## oxygen-deficient, yttrium-doped HfO2 in the polar Pca21 structure (compensating vacancies on 1.56% of O sites, dopants on 6.25% of cation sites and filling adjacent cation layers one by one along the c axis), stress-free, Hf30Y2O63 cell, single domain, axis 1 the long one and 3 along the polarization as counted from fluorite
PBEsol results
remark: not checked against measurements
elastic constant C44: 84 GPa
elastic constant C55: 83 GPa
elastic constant C66: 121 GPa

## Hf3Si2 (P4/mbm), r2SCAN structure
r2SCAN + SOC + Boltzmann transport with a constant relaxation time results
remark: the same calculation in r2SCAN missed its lab check on Hall coefficients for a constant mean free path; a component's sign depends on the scattering that is assumed
ordinary weak-field Hall coefficient at 295 K (negative if electron-like) (field along a): -0.636 ×10⁻¹⁰ m³/C
ordinary weak-field Hall coefficient at 295 K (negative if electron-like) (field along c): 1.56 ×10⁻¹⁰ m³/C
ordinary weak-field Hall coefficient at 295 K (negative if electron-like) (averaged over directions): 0.096 ×10⁻¹⁰ m³/C

## the gas-phase ion-pair formation e⁻ + VBr4 → VBr3⁺ + Br⁻ + e⁻
ωB97M-V//ωB97X-D3(BJ) results
remark: not checked against measurements
thermochemical threshold energy at 0 K: 8.08 eV

## gas-phase dissociative ionization e⁻ + SiF(OMe) → Si(OMe) + F⁺ + 2 e⁻
B2GP-PLYP-D3(BJ)//ωB97X-D3(BJ) results
remark: not checked against measurements
thermochemical threshold energy at 0 K: 23.83 eV